Calculated properties

## In₂Zn₃Se₆ [R3, no. 146], substitutional aluminum impurity at the zinc site (Al(Zn))
hybrid DFT (HSE06) results
transition level above valence band (+1/0): 1.86 eV
transition level below conduction band (+1/0): 0.02 eV

## monoclinic HfO₂, substitutional magnesium impurity at the hafnium site adjacent to a substitutional indium impurity at the hafnium site (Mg(Hf)–In(Hf))
PBE0 results
transition level above valence band (-1/-3): 2.13 eV

## ordered MgSe₀.₅S₀.₅ [R3̄m, no. 166], substitutional fluorine impurity at the selenium site (F(Se))
DD-RSH-CAM results
remark: further charges may be stable
transition level above valence band (+1/-1): 3.20 eV
transition level below conduction band (+1/-1): 0.21 eV

## AgZn2InS4 [I-42m], Tm on Ag's site
r2SCAN with HSE06 band edges results
remark: further charges may be stable; 4f levels left out
transition level above valence band (+2/0): 1.94 eV
transition level below conduction band (+2/0): 0.24 eV